First-principles data

| Compound | Symmetry | Theory | Remark | Formation enthalpy [eV/atom] |
|---|---|---|---|---|
| Mo3O5Se4 | Amm2, no. 38 | rev-vdW-DF2 | - | -1.12 |
| Sc5YN6 | C2/m | PET-MAD-S 1.6+D3(BJ) (machine-learned potential) | - | -2.24 |
| AlGaLu2O6 | R3, no. 146 | MACE-MPA-0 (machine-learned potential) | - | -3.16 |
| HgCdSSe | P3m1, no. 156 | WC | - | -0.40 |
| SnCr2V | Fm-3m, no. 225 | LDA | doubtful | 0.15 |
| Ga2NP | P3m1, no. 156 | PET-OMAD-S (machine-learned potential) | - | -0.28 |
| TiHfSe4 | I-4m2, no. 119 | MACE-MPA-0 (machine-learned potential) | - | -1.04 |
| GeCO4 | C2, no. 5 | r2SCAN | doubtful: it includes the strain energy of another functional's geometry | -1.38 |
| AlInNBr | R3m, no. 160 | rev-vdW-DF2 | - | -0.18 |
| BiGa2I | P3m1, no. 156 | rVV10 | - | -0.16 |
| GaIn3Sb2As2 | P3m1, no. 156 | r2SCAN | doubtful: it includes the strain energy of another functional's geometry | -0.25 |
| HfBeSi | P6_3/mmc, no. 194 | PBEsol | - | -0.70 |